GaY₂Te (Cmcm)
functional: PET-OMat-S (machine-learned potential)
energy of formation: -1.05 eV per atom

Ni₂Pd₁₃ (P-1), (100) surface, film thickness 9.3 Å
functional: HISS
remark: doubtful: it includes the strain energy of another functional's geometry
surface energy: 1.50 J/m²

NbWMoS6 (P3m1)
functional: r2SCAN+SOC
density of states within about 0.4 eV of the Fermi level: 0.251 states/eV per atom

RhCs₄O₄ (C2/m), (010) surface, film thickness 6.6 Å
functional: r2SCAN+D3(BJ)-ATM
largest spin moment on one atom: 1.430 μB

RhCaN (P4/mmm), (110) surface, film thickness 12.6 Å
functional: PBEsol
surface energy: 0.84 J/m²

Pt₃Rh₃IrFe₂ (Cm)
functional: HSE06
remark: not the ground state
net moment: 1.17 μB per atom

TiV2Mo (Fm-3m), (110) surface, 4.3 Å film
functional: r2SCAN+SOC
work function: 4.31 eV

CuAl2-type NiTa₂ (I4/mcm), point defect Ga_Ni, substitution level 1/8
functional: r2SCAN
substitution energy: 0.07 eV

Ca4PdAg (P4/mcc), Pt substituting for Pd, 1 in 4
functional: r2SCAN
substitution energy: -0.80 eV

Ru₃Cr (P6₃/mmc)
functional: HSE06
volume: 12.8 Å³ per atom

Y5CuTe4 (I4/m), (110) surface, 20.1 Å film
functional: r2SCAN
remark: doubtful: the average over energy may be far from the value at the Fermi level itself, and can even change the other way
density of states within about 0.2 eV of the Fermi level: 0.396 states/eV per atom

CuRu₆Ta₅ (Immm), point defect Hᵢ×, 24 atoms per supercell
functional: r2SCAN+SOC
density of states within about 0.4 eV of the Fermi level: 0.523 states/eV per atom